First-principles data

r²SCAN+rVV10 predicts that a surface O atom (bonded to 3 Al; accepting an H bond from O; 2.4 Å below the adsorbate-free surface's top heavy atom) beside intact adsorbed acetylacetone (enol) on hydroxylated α-Al2O3(0001) substrate with 5.1 × 10¹⁴ terminal and 5.1 × 10¹⁴ bridging OH groups per cm² (coverage = 0.73/nm2) (remark: a bond of the surface opens) has a minimum O–Al bond length of 1.77 angstrom, a max. O-Al bond distance of 1.91 angstrom and a hydrogen-bond distance to the H of the donor O–H group of 1.60 angstrom.